* corundum-type dititanium trioxide [#167], Au<sub>Ti</sub>, 3.57% Au: DFT-r2SCAN (remark: doubtful: the average over energy may be far from the value at the Fermi level itself, and can even change the other way) DOS within ~0.4 eV of E<sub>F</sub> 0.429 states/eV per atom
* BaPdAg2Ga4 [R-3m], Ni substituting for Pd, 1 in 4: DFT-r2SCAN DOS within ~0.4 eV of E<sub>F</sub> 0.383 states/eV per atom
* layered perovskite SRO214 [#139]: HISS DOS within ~0.4 eV of E<sub>F</sub> 0.292 states/eV per atom
* Mo<sub>2</sub>TaC<sub>2</sub> [#12]: DFT-r2SCAN DOS within ~0.4 eV of E<sub>F</sub> 0.476 states/eV per atom, polycrystalline shear modulus in the Voigt-Reuss-Hill approximation 114.4 GPa, Hill Young's modulus E<sub>H</sub> 304.4 GPa, Voigt-Reuss-Hill Poisson ratio ν<sub>VRH</sub> 0.331, longitudinal sound velocity v<sub>l</sub> (polycrystalline) 6.404 km/s, polycrystalline transverse sound velocity 3.221 km/s
* Ga<sub>3</sub>PtNb<sub>2</sub> [#194], neutral V<sub>Pt</sub>, 36-atom cell: MS0 DOS within ~0.4 eV of E<sub>F</sub> 0.391 states/eV per atom
* TaPt3Se8 [P-3m1], neutral Pt-on-Se antisite (site 1 of 4), 36-atom cell: r2SCAN+D3(BJ) DOS within ~0.4 eV of E<sub>F</sub> 0.219 states/eV per atom
* LaBa<sub>3</sub>Te<sub>4</sub> [#65], K<sub>Ba</sub> (site 1 of 2), 1 in 12: r2SCAN+D3(BJ)-ATM+SOC DOS within ~0.4 eV of E<sub>F</sub> 0.393 states/eV per atom
* Sc<sub>4</sub>SiS<sub>3</sub> [#139], P<sub>S</sub> (site 1 of 2), 1 in 12: r2SCAN+SOC DOS within ~0.4 eV of E<sub>F</sub> 0.338 states/eV per atom
* AgAu<sub>3</sub>La<sub>4</sub> [#6], Cd<sub>Ag</sub>, 1 in 4: DFT-r2SCAN DOS within ~0.4 eV of E<sub>F</sub> 0.859 states/eV per atom
* OsV [#221], neutral v<sub>V</sub>, 32-atom cell: DFT-r2SCAN DOS within ~0.4 eV of E<sub>F</sub> 1.012 states/eV per atom
* Hf2ZrTaSi2 [Fmm2]: DFT-HSE06 DOS within ~0.4 eV of E<sub>F</sub> 0.334 states/eV per atom
* AlCo<sub>3</sub>Nb<sub>2</sub> [#194]: BEEF-vdW DOS within ~0.4 eV of E<sub>F</sub> 1.331 states/eV per atom
* Ni<sub>2</sub>PtRu [#123], Au<sub>Pt</sub>, 1 in 8: DFT-r2SCAN DOS within ~0.4 eV of E<sub>F</sub> 1.150 states/eV per atom
* AlB2-type titanium diboride, La<sub>Ti</sub>, 1 in 8: revTPSS DOS within ~0.4 eV of E<sub>F</sub> 0.172 states/eV per atom
* TiNbSi2As2 [P4mm]: PBEsol+SOC DOS within ~0.4 eV of E<sub>F</sub> 0.303 states/eV per atom
* ZrHfSe<sub>2</sub>Te<sub>2</sub> [#156], neutral V<sub>Zr</sub> (site 1 of 2), 48-atom cell: rVV10 (remark: doubtful: the cell, or its vacuum, may be too small for this result) DOS within ~0.4 eV of E<sub>F</sub> 0.277 states/eV per atom